First-principles data

| crystal | symmetry | case | lab value | functional | remark | result |
|---|---|---|---|---|---|---|
| BaHfP2 | No. 12 | - | - | vdW-DF3-opt1 | - | density of states within about 0.4 eV of the Fermi energy 0.217 states/eV per atom |
| (001)-oriented copper(II) tantalate surface | No. 2 | 5.9-Å-thick slab | - | DFT-HSE06 | not the ground state | surface energy 1.3 J m⁻² |
| (100)-oriented Hf2PtSi2 surface | No. 127 | 12.6-Å-thick slab | - | DFT-HSE06 | - | density of states within about 0.2 eV of the Fermi energy 0.296 states/eV per atom |
| LiFeAs2O7 | No. 5 | substitutional bismuth on the arsenic site, site fraction 1/6 | - | DFT-r2SCAN | - | substitutional energy 2.6 eV |
| InAl3P2As2 | No. 115 | neutral arsenic on the phosphorus site, 32-site supercell | - | DFT-r2SCAN | - | average nearest-neighbor outward relaxation at the defect site 0.056 Å; max. displacement of host atoms 0.058 Å |
| Ta3Ru | No. 225 | substitutional silver on the ruthenium site, site fraction 1/8 | - | vdW-DF3-opt1 | doubtful: it includes the strain energy of another functional's geometry | substitutional energy 2.3 eV |
| Mg3Y3RhCuZn | No. 143 | - | - | DFT (LDA) | - | density of states within about 0.4 eV of the Fermi energy 0.792 states/eV per atom |
| Cs2NaVO4 | No. 11 | neutral cesium vacancy (7-fold site), 32-site supercell | - | DFT-HSE06 | - | calculated largest gap near EF 4.469 eV; calculated HOMO-LUMO gap 0.040 eV; total magnetization of the cell 1 Bohr magnetons; largest single-site spin moment (m_max) 0.402 Bohr magnetons |
| L12 Ni3Ge | - | - | - | revTPSS | - | density of states within about 0.4 eV of the Fermi energy 0.667 states/eV per atom |
| Ta3MoN4 | No. 10 | substitutional arsenic on the nitrogen site (next to 1 Mo and 5 Ta), site fraction 1/16 | - | DFT-PBEsol | - | substitutional energy 4.9 eV |
| SrPdAl3 | I4mm | - | - | DFT-PBEsol | - | lowest zone-centre optic mode frequency (negative when imaginary) 102.9 cm-1 |
| Mg7In4Sn | P-3m1 | neutral Mg vacancy (site 4 of 4), 48-atom cell, from the pure elements | - | DFT-HSE06 | doubtful: it includes the strain energy of another functional's geometry | formation energy E_f 1.0 eV |
| AgCu4Al3 | No. 51 | neutral boron interstitial, relative to the pure elements, supercell of 32 atoms | - | r2SCAN+SOC | doubtful: it includes the strain energy of another functional's geometry | formation energy E_f 2.7 eV |
| (11-20)-oriented CsMnInCl6 surface | No. 149 | 6.5-Å-thick slab | - | DFT-PBEsol | - | EA 4.2 eV |
| CsAuClF2 | C2/m | (010) surface, 9.8 Å film | - | DFT-HSE06 | - | ionisation energy 7.0 eV |
| γ-tellurium(IV) oxide | No. 19 | - | TeO2 (P41212): formation enthalpy = -77.1 kcal/mol (298 K) | MACE-MPA-0 (machine-learned potential) | - | formation energy from the elements -1.2 eV atom⁻¹ |
| (100)-oriented ScHf2Zn9 surface | No. 12 | 8.4-Å-thick slab | - | DFT (LDA) | - | work function Φ 3.9 eV |
| (110)-oriented CaLa surface | No. 129 | 10.5-Å-thick slab | - | DFT-r2SCAN | - | surface energy 0.6 J m⁻² |
| NbRh2Al | P4/mmm | (110) surface, 8.1 Å film | - | DFT (LDA) | doubtful: it includes the strain energy of another functional's geometry | surface energy 2.7 J m⁻² |
| Sr2Pt3Sn | R-3m | Na substituting for Sr, 1 in 8 | - | DFT-PBEsol | - | density of states within about 0.4 eV of the Fermi energy 0.432 states/eV per atom |
| NbPt6Ga | No. 123 | - | - | DFT-HSE06 | - | density of states within about 0.4 eV of the Fermi energy 0.235 states/eV per atom |
| K2VCl3F | Immm | Se substituting for Cl (next to 1 V), 1 in 15 | - | r2SCAN+D3(BJ)-ATM | not the ground state; doubtful: it includes the strain energy of another functional's geometry | substitutional energy 1.9 eV |
| Fe2CoGe | No. 216 | - | - | DFT-PBEsol | - | bulk elastic modulus 226 GPa |
| RbScGeCl6 | No. 149 | neutral chlorine vacancy, relative to the pure elements, supercell of 27 atoms | - | rSCAN | doubtful: it includes the strain energy of another functional's geometry | formation energy E_f 3.3 eV |
| zinc-blende AlAs | F-43m | - | band gap = 2.17 eV (298 K) | WC | - | calculated E_gap 1.3 eV |
| C11b Cr2Al | I4/mmm | Zr substituting for Cr, 1 in 18 | - | PBEsol+DMFT | - | max. long-lived d moment (PM state) 0.302 Bohr magnetons; maximum equal-time d-shell moment 2.007 Bohr magnetons |
| (110)-oriented TaAu2Cu surface | No. 99 | 4.1-Å-thick slab | - | DFT-HSE06 | doubtful: it includes the strain energy of another functional's geometry | surface energy 1.5 J m⁻² |
| CaCrNiAs2 | No. 119 | - | - | DFT-PBEsol | - | density of states within about 0.4 eV of the Fermi energy 0.608 states/eV per atom; spin polarization near the Fermi level 15.45 %; largest single-site spin moment (m_max) 1.858 Bohr magnetons |
| In5GaP4Sb2 | C222 | neutral P interstitial, 24-atom cell, from the pure elements | - | DFT (LDA) | doubtful: it includes the strain energy of another functional's geometry | formation energy E_f 2.1 eV |
| (110)-oriented PbBrI surface | No. 62 | 10.0-Å-thick slab | - | DFT (LDA) | - | EA 3.8 eV |
| Al6PAsSb4 | No. 1 | substitutional boron on the aluminum site (site 6 of 6), site fraction 1/24 | - | DD-r2SCANH | - | calculated largest gap near EF 1.498 eV; calculated HOMO-LUMO gap 1.498 eV |
| B20 nickel monosilicide | - | substitutional beryllium on the nickel site, site fraction 1/16 | - | DFT-PBEsol | - | density of states within about 0.4 eV of the Fermi energy 0.391 states/eV per atom |